Within HISS, oxygen vacancy with incorporated fluorine near the interface between amorphous HfO2 and the amorphous Al2O3 beneath it (1.9 Å from interface 1 on the amorphous HfO2 side) (remark: one site in one model; a metastable level in HSE06; a nearby site is lower; a lower state of another sort isn't counted; the same calculation in HSE06 missed its lab check) is found to have a (+1/0) charge transition level above the a-HfO2 VBM of 5.13 eV.
Within TASK, oxygen vacancy with incorporated hydrogen near the interface between amorphous HfO2 and the amorphous SiO2 beneath it (2.7 Å from interface 1 on the amorphous HfO2 side) (remark: one site in one model; the passivant doesn't stay bonded at the defect; a nearby site is lower; a lower state of another sort isn't counted; the same calculation in HSE06 missed its lab check) is found to have a (+3/+1) charge transition level above the a-HfO2 VBM of 2.07 eV.